Computed values

1. La3 O7 Ta1 (Cmmm, No. 65), CB electrons: HSE06 + spin-orbit coupling largest ratio of power factor to scattering time at 300 K 13 ×10¹⁰ W/(m K² s), largest ratio of power factor to scattering time at 600 K 25 ×10¹⁰ W/(m K² s), largest ratio of power factor to scattering time at 900 K 40 ×10¹⁰ W/(m K² s)
2. Cu1 K1 S3 Th1 (Cmcm, No. 63), positive charge carriers (holes): r²SCAN + spin-orbit coupling largest ratio of power factor to scattering time at 300 K 9.5 ×10¹⁰ W/(m K² s), largest ratio of power factor to scattering time at 600 K 22 ×10¹⁰ W/(m K² s), largest ratio of power factor to scattering time at 900 K 27 ×10¹⁰ W/(m K² s)
3. ZrCu4Zn (F-43m): r2SCAN Tc (μ* = 0.10) 0.00 K, Tc (μ* = 0.16) 0.00 K
4. ZnGaAlSe4 (I-4): r2SCAN constant-volume specific heat capacity at 298 K 0.339 J g⁻¹ K⁻¹
5. Ba2 Nb1 O6 Zr1 (Fm-3m, No. 225): r2SCAN intrinsic resistivity at 300 K 17.0 micro-ohm cm
6. 2-MnP4, CB electrons: r²SCAN + spin-orbit coupling (remark: The undoped crystal's own electrons and holes change the coefficient by 10 μV/K or more up to 10¹⁸ per cm³ at 600 K and up to 10¹⁹ at 900 K, and the second set's often at heavier doping and lower temperature too. Those values hang on the gap, and on giving electrons and holes the same relaxation time. r2SCAN usually makes a gap too narrow. HSE06 gives these bands a gap of 1.52 eV) Seebeck coefficient S at T = 300 K and doping concentration 1e+18 cm⁻³ -574 uV/K, Seebeck coefficient S at T = 300 K and doping concentration 1e+19 cm⁻³ -378 uV/K, Seebeck coefficient S at T = 300 K and doping concentration 1e+20 cm⁻³ -206 uV/K, Seebeck coefficient S at T = 300 K and doping concentration 1e+21 cm⁻³ -101 uV/K
7. Ba5Nb4O15 (P-3m1), electrons: HSE06 + spin-orbit coupling Seebeck coefficient S at T = 300 K and doping concentration 1e+18 cm⁻³ -551 uV/K, Seebeck coefficient S at T = 300 K and doping concentration 1e+19 cm⁻³ -355 uV/K, Seebeck coefficient S at T = 300 K and doping concentration 1e+20 cm⁻³ -184 uV/K, Seebeck coefficient S at T = 300 K and doping concentration 1e+21 cm⁻³ -106 uV/K
8. As1 Li1 Se2 (Cc, No. 9): r2SCAN highest LO frequency of the IR-active modes 300 cm-1
9. Gd1 Ge1 K1 S4 (P21, No. 4): r²SCAN+rVV10 F_vib(50 K) 35 meV per atom, F_vib(100 K) 31 meV per atom, F_vib(200 K) 12 meV per atom, F_vib(298 K) -17 meV per atom, F_vib(600 K) -148 meV per atom, F_vib(1000 K) -381 meV per atom
10. C1 N1 Ti2 (P4/mmm, No. 123): r2SCAN ΔEf -1.50 eV/atom
11. Cr2 O6 Pt1 (Pnnm, No. 58), T = 600 K: r²SCAN+U frequency ω at which the normalized cumulative κL reaches 50% 76 cm-1, frequency ω at which the normalized cumulative κL reaches 90% 206 cm-1
12. FeOSe (P21/c), at 300 K: r2SCAN phonon thermal conductivity 2.2 W/(m·K), κ_lat without phonon-isotope scattering 2.2 W/(m·K), lattice thermal conductivity at a grain size of 100 nm 1.7 W/(m·K), lattice heat diffusivity 0.82 mm²/s, volumetric heat capacity at constant volume 2.64 MJ/(m³ K), heat-capacity-weighted anharmonic linewidth (% of frequency) 6.3
13. Be2 P4 Si1 Sn1 (I-4, No. 82): r2SCAN peak electromechanical coupling k² of the shear thickness mode 0.1 %, largest thin-film piezoelectric coefficient e31,f 0.10 C/m2, maximum piezoelectric energy-harvesting figure of merit (FOM) 0.1 GPa
14. Cl5 In2 Pr1 (Pnma, No. 62): r²SCAN and r²SCAN+rVV10 highest LO frequency of the IR-active modes 252 cm-1
15. Ag2 Ga2 S1 Se3 (C2, No. 5), T = 300 K: r2SCAN median free path ℓ of the phonons that carry heat 4.7 nm, median vg (heat carriers) 1.4 km/s, median lifetime of heat-carrying phonons 3.7 ps
16. powellite (CaMoO4): r2SCAN constant-volume specific heat capacity at 298 K 0.561 J g⁻¹ K⁻¹
17. Ag1 Ba2 Cu1 F2 Te2 (P-4m2, No. 115): r2SCAN average volume per atom 24.1 Å³/atom
18. ilmenite NaSbO3 (R-3), at 600 K: r2SCAN phonon thermal conductivity in the a direction inside one 100 nm grain 4.3 W/(m·K), b-axis lattice thermal conductivity of a single 100 nm grain 4.3 W/(m·K), c-axis κph within one 100 nm crystallite 1.3 W/(m·K)
19. wittichenite-type Cu3SbS3: r2SCAN powder d_eff 12.1 pm/V, maximum SHG coefficient d for parallel pump and harmonic polarizations 16.6 pm/V, Miller's delta 0.021 pm/V
20. Ga5P3Se2S (Pmm2): r2SCAN main Raman peak position 112 cm-1, percentage share of the strongest Raman line in the spectrum's area 38, Raman efficiency of the strongest peak 1700 ×10⁻⁹ per cm per sr, total Raman efficiency S_tot 4600 ×10⁻⁹ per cm per sr, ⟨ε∞⟩ 7.84
21. chalcopyrite-ordered Ga2SbAs, CB electrons: HSE06 + spin-orbit coupling Seebeck coefficient S at T = 900 K and doping concentration 1e+18 cm⁻³ -496 uV/K, Seebeck coefficient S at T = 900 K and doping concentration 1e+19 cm⁻³ -328 uV/K, Seebeck coefficient S at T = 900 K and doping concentration 1e+20 cm⁻³ -194 uV/K
22. Ba2Zn2P2O (C2/m): r2SCAN first moment of the normalized barium partial phonon density of states 89 cm-1, first moment of the normalized zinc partial phonon density of states 146 cm-1, first moment of the normalized phosphorus partial phonon density of states 238 cm-1, first moment of the normalized oxygen partial phonon density of states 283 cm-1
23. PtSiS (Pca21), holes: HSE06 + spin-orbit coupling Seebeck coefficient S at T = 600 K and doping concentration 1e+18 cm⁻³ 661 uV/K, Seebeck coefficient S at T = 600 K and doping concentration 1e+19 cm⁻³ 464 uV/K, Seebeck coefficient S at T = 600 K and doping concentration 1e+20 cm⁻³ 275 uV/K, Seebeck coefficient S at T = 600 K and doping concentration 1e+21 cm⁻³ 116 uV/K
24. Bi2 Ge1 O5 (Cmc21, No. 36), T = 300 K: r2SCAN lattice contribution to the thermal conductivity parallel to a 1.1 W/(m·K), LTC along the b-axis 1.5 W/(m·K), κL along c 1.9 W/(m·K)